Compound, Symmetry, Case, Theory, Result
Ag2CdSiSe2Te2, Fmm2, -, hybrid DFT (HSE06), atomic volume 29 Å3/atom
Ca2CuGe2, C2/m, uniaxial strain ∥ [100]: -0.5%, DFT (PBEsol), atomic volume 21 Å3/atom
Sc2InO, R-3m, -, DFT (PBEsol), ΔE_f -1.8 eV per atom
La3AsS3, P21/m, uniaxial strain ∥ [001]: +1.6%, MACE-MPA-0+D3(BJ) (machine-learned potential), ΔE vs. the undeformed cell 1.521 meV atom⁻¹; uniaxial stress σ (positive in tension) 1.092 GPa